Simulation summary

HSEsol predicts that RbK2Cd3Sb3 (P-62m) has an E_f of -0.43 eV atom⁻¹. r²SCAN predicts that CrAgLiO4 (Cmcm) has an E_f of -1.62 eV atom⁻¹. GGA-PBE predicts that TaTl2LiS4 (Ama2) has an E_f of -0.84 eV atom⁻¹. r2SCAN+rVV10 predicts that NiSe6I2 (P-1) has an E_f of -0.07 eV atom⁻¹. r²SCAN gives Ca7K (Im-3m) an E_f of 0.10 eV atom⁻¹. r2SCAN+rVV10 gives CsBi (P21/c) an E_f of -0.54 eV atom⁻¹. r²SCAN predicts that KAuPb (P63/mmc) has an E_f of -0.20 eV atom⁻¹. r2SCAN+rVV10 gives vaterite-type dysprosium orthoborate (C2/c) an E_f of -3.46 eV atom⁻¹. r²SCAN gives CuTiSi (P-62m) an E_f of -0.55 eV atom⁻¹. r2SCAN+U predicts that MnGaO4H2 (Fdd2) has an E_f of -1.71 eV atom⁻¹. In the lab, KHF2 (I4/mcm) shows a formation enthalpy of -221.72 kcal/mol (α, 298 K). GGA-PBE predicts that alpha-potassium acid fluoride has an E_f of -2.28 eV atom⁻¹. When YbOCl (R-3m) is measured, the formation enthalpy is -229.9 kcal/mol (298.15 K). r²SCAN gives YbOCl (ytterbium oxide chloride) (R-3m) an E_f of -3.07 eV atom⁻¹. r2SCAN+U gives Mn2CaBaO6 (P31c) an E_f of -2.48 eV atom⁻¹. r2SCAN+rVV10 predicts that LuLiSe2 (R-3m) has an E_f of -1.91 eV atom⁻¹. GGA-PBE predicts that LaLiO2 (P2_1/c) has an E_f of -2.80 eV atom⁻¹. r2SCAN+U gives Ba3VO3(BO3) (P21/c) an E_f of -2.94 eV atom⁻¹.